Crystal & Theory & Isotropic hyperfine coupling of ¹³C at C1 [MHz] \\
\hline
NV⁻ in diamond at (+2, +2, −2)% strain & r2SCAN hyperfine tensor with core polarisation & 135 \\